First-principles data

We ran PBEsol ΔSCF on r²SCAN+rVV10 geometries on a Ti atom (bonded to 4 Br, and to 3 O of the surface) of intact adsorbed TiBr4 on surface-hydroxylated (0001) α-Al2O3 (areal density of bridging OH = 15.3 nm⁻²) (coverage 0.73 per nm²) (remark: not checked against measurements; less sure, as electrons probably drifted into a level that the hole pulls down; less sure for a transition metal in a compound) and found that its titanium 2p3/2 core-electron binding energy shift (ΔCEBE) from Ti bonded to 4 Br in gaseous TiBr4 is -2.31 eV.
When Si(NMe2)4 adsorbed on α-cristobalite SiO2(101) with 4.9 single silanols per nm² (coverage 0.61 per nm², intact) is calculated with ωB97M-V//r²SCAN+rVV10 (remark: the same calculation in r2SCAN+rVV10 missed its lab check), the E_ad (negative values indicate attraction to the surface) is -0.97 eV.
When the tin impurity atom on the (0001) facet of ruthenium [P6_3/mmc, No. 194] (unreconstructed, with the A step (close-packed, with a square microfacet), on the vicinal (01-19) surface with terraces 10.5 Å wide on average, between A and B steps in turn, one Sn per 8.1 Å of step, with Sn as an adatom on the terrace, in an fcc hollow) is calculated with PBEsol, the height relative to the unrelaxed terrace is 2.17 Å and the minimum Sn-Ru distance is 2.69 Å.
We ran binary-encounter-Bethe (BEB) theory on Hartree-Fock orbitals with an ωB97M-V threshold on gaseous FeI3 (name: iron triiodide) (remark: not checked against measurements; Hartree-Fock's electronic state may differ from DFT's) and found that its total electron-impact ionization cross section at 10 eV is 0.104 Å², its total electron-impact ionization cross section at 12 eV is 1.41 Å², its total electron-impact ionization cross section at 15 eV is 4.93 Å², its total electron-impact ionization cross section at 20 eV is 9.60 Å², its total electron-impact ionization cross section at 30 eV is 14.6 Å² and its total electron-impact ionization cross section at 50 eV is 17.5 Å².
We ran HSE06 on Cd2PtBa [Cmcm, No. 63] (r2SCAN structure, axes a < c < b) and found that its ballistic conductance per unit area across the (111) plane is 0.434 ×10¹⁵ S/m².
We ran B2GP-PLYP-D3(BJ)//ωB97X-D3(BJ) on the gas-phase ion-pair formation e⁻ + PCl2(NHtBu) → PCl(NHtBu)⁺ + Cl⁻ + e⁻ (remark: not checked against measurements) and found that its thermochemical threshold at 0 K is 6.40 eV.
When interstitial Ni in NiSi2 [Fm-3m] is calculated with PBEsol (remark: not checked against measurements; which defect holds an off-stoichiometry is unsure), the effective defect formation energy in the stoichiometric compound at 300 °C is 2.20 eV.
We ran scalar-relativistic r²SCAN on an isolated pair of neutral As and Pt atoms (lowest electronic state found, spin-unrestricted) and found that its net number of unpaired electrons at 0.8 Å is 1, its net number of unpaired electrons at 0.9 Å is 1, its net number of unpaired electrons at 1 Å is 3, its net number of unpaired electrons at 1.1 Å is 3, its net number of unpaired electrons at 1.2 Å is 1 and its net number of unpaired electrons at 1.3 Å is 1.
When the aqueous cleavage of the Hf-O bond of Hf(OH)3-OY(OH)2(H2O) (a cluster model of doped or mixed HfO2) by HF2⁻ (3 further explicit waters, etchant at 1 mol/L, a path on which the metal first binds the new group) is calculated with r²SCAN-D4/SMD//B3LYP-D4 (remark: this method missed its lab check; includes the metal's uptake of water; the metal may hold too few waters; forms with a further bridge, which can be much lower, were left out), the complexation free energy at 25 °C (reactant complex minus separated reactants) is -98.3 kJ/mol, the free energy of the Hf–F bond-forming transition state TS1 relative to the isolated reactants at 25 °C is -70.0 kJ/mol, the ΔG of the first intermediate (bond unbroken, new non-aqua ligand on the metal) vs. separated reactants at 25 °C is -143.9 kJ/mol, the free energy of the hydrogen-transfer transition state TS2 with respect to the isolated reactants at 25 °C is -115.2 kJ/mol, the ΔG of the second intermediate vs. separated reactants (bond intact, new ligand other than H2O on the metal, 25 °C) is -116.5 kJ/mol and the relative Gibbs energy of the post-reaction complex (25 °C, separated reactants as zero) is -153.5 kJ/mol.
We ran PBEsol on a rocksalt SrO/BaO (111) superlattice (2 and 1 cation planes in turn, stress-free, space group P-3m1) (remark: not checked against measurements) and found that its softest optical mode frequency at Γ (24 atoms per cell, LO-TO splitting not included) is 65 1/cm and its highest optical phonon frequency at q = 0 (24-atom cell, no non-analytical correction) is 423 1/cm.
We ran HSE06 ΔSCF on r²SCAN+rVV10 geometries on a Br atom (bonded to B; one of 3 alike) of gaseous boron tribromide (BBr3) (isolated molecule) and found that its binding energy E_b of the bromine 3d5/2 level with respect to the vacuum level on a scale anchored to one measured peak is 76.73 eV and its Br 3d5/2 core-level shift (CLS) from the line of Br bound to H in gas-phase HBr is -0.63 eV.
We ran HSE06 on Os [P63/mmc] (remark: not checked against measurements) and found that its ρλ along the a axis at constant λ is 6.78 ×10⁻¹⁶ Ω m², its product of bulk resistivity and electron mean free path for current along c, with constant mean free path is 4.38 ×10⁻¹⁶ Ω m² and its direction-averaged ρ₀λ product (constant mean free path approximation) is 5.74 ×10⁻¹⁶ Ω m².
We ran r²SCAN on HSE06 geometries on the H-H pair (H_i–H_i) in polar orthorhombic hafnium oxide [Pca2_1, No. 29] (charge +1, spin 1/2, about C1 symmetry, nucleus: Hf with 7 O at 2.03 to 2.27 Å, 4.65 Å from the atom with the most spin) (remark: this charge is never the stable one; the electron may be partly the host's own) and found that its net spin within the atom's Voronoi cell is 0.009 electrons.
We ran r²SCAN+rVV10//rev-vdW-DF2 on the dissociation of adsorbed Al(CH3)F into adsorbed Al(CH3) and F on Mo(110) (remark: this method puts whole depositions too far uphill) and found that its reaction energy with each species adsorbed separately is 0.09 eV.
When the reaction HBr(g) → Br(surface) + 1/2 H2(g) on Br-covered Au(100) at a coverage of 3.0 Br atoms/nm², starting from the clean surface (1.34 nm² cell) is calculated with r²SCAN+rVV10 (remark: this method missed its lab check), the mean energy of reaction for building up this coverage from zero is -1.05 eV.
We ran optB88-vdW//rev-vdW-DF2 on SiH2Br2_ads → SiHBr2_ads + H_ads on silicon-terminated NbSi2(10-12) (remark: the same calculation in rev-vdW-DF2 missed its lab check; it probably has a faster way to split) and found that its activation energy from the adsorbed reactant is 0.02 eV and its E_a,app (from the gas-phase reactant) is -0.89 eV.
When a stack of α-In2Se3 (fourfold side up), α-In2Se3 (fourfold side down) and α-In2Se3 (fourfold side down) (bottom to top) in AcBbA BaAcB AbBcA stacking (sites lettered from the bottom, anions in capitals) is calculated with rev-vdW-DF2 with spin-orbit coupling (remark: not checked against measurements; rough, as the gap is nearly or fully closed), the mean electrostatic potential at the atomic positions in layer 2 referenced to that in layer 1 (bottom layer counted first) is 165.7 mV and the mean electrostatic potential at the atomic positions in layer 3 referenced to that in layer 2 (bottom layer counted first) is -755.5 mV.
We ran LAK on F on O's site in a stack of monoclinic HfO2(010) between TiN(001) electrodes with 3.7 more O per nm² (2.0 Å from the electrode's outer plane at interface 1, at a site bonded to 2 Hf + 1 Ti, 9.4×10¹³ per cm²) (remark: one site in one model; only its sign was checked against measurements) and found that its Δφ_bn (positive if EWF rises) is -0.15 eV.
When aqueous [Ce(H2PO4)(OH)(H2O)6]²⁺ (dodecahedral, singlet, ligand bound by 1 phosphoryl O, protonated at phosphoryl O ×2; ligand, in any protonation state: phosphate) is calculated with B3LYP-D4/C-PCM with no outer waters, the bond length from Ce to the ligand's phosphoryl O is 2.250 Å, the Ce–OH bond length is 2.057 Å, the shortest Ce–O(aqua) bond length is 2.497 Å and the d_max(Ce–OH2) is 2.631 Å.
When Li incorporated on the Al sublattice (Li_Al) in aluminum nitride (charge -2) is calculated with HSE06, the radial distance R of the 3 nearest N atoms from Li is 2.01 Å, the radial force constant k_r between Li and each of its 3 nearest N neighbours is 2.0 eV/Å², the 4th shortest Li–N interatomic distance is 2.05 Å and the Li–N stretching force constant for the 4th nearest N atom is 1.2 eV/Å².
When Sb_4 supported on CH3-passivated Si(111), every top-layer Si atom capped by a single CH3 (unreacted with the surface) is calculated with r²SCAN+rVV10 (remark: this method missed its lab check), the energy of the heaped or upright form less the flat-lying form is -1.69 eV.
When the gas-phase ion-pair formation e⁻ + WF5(OSiMe3) → WF5⁻ + OSiMe3⁺ (rearranged) + e⁻ is calculated with ωB97M-V//ωB97X-D3(BJ) (remark: not checked against measurements), the thermochemical threshold at 0 K is 8.16 eV.
We ran harmonic transition-state theory on r²SCAN+rVV10//rev-vdW-DF2 on *CH2CHCHCH2O + *O → *CH2CHCHCHO + *OH on Ir(211) (remark: the same calculation in rev-vdW-DF2 missed its lab check on barriers) and found that its log10 of the forward rate constant in s⁻¹ at 200 °C, per site at unit coverages is -11.1, its log10 of the forward rate constant in s⁻¹ at 300 °C, per site at unit coverages is -6.9, its log10 of the forward rate constant in s⁻¹ at 400 °C, per site at unit coverages is -3.9 and its log10 of the reverse rate coefficient in s⁻¹ per surface site at 300 °C, for unit coverages of the reacting species is -12.1.
When rutile TiO2 with 4 interstitial H and 1 Ti vacancy in 16 formula units (lowest arrangement found, stress-free, space group C2/m, the ideal rutile cell's axes a ≤ b) is calculated with LDA (remark: the same calculation in PBEsol on the r2SCAN+rVV10 structure missed its lab check), the electronic contribution to the permittivity along a is 6.83, the bb component of the electronic dielectric tensor is 6.83 and the cc component of the high-frequency dielectric tensor ε_∞ is 8.10.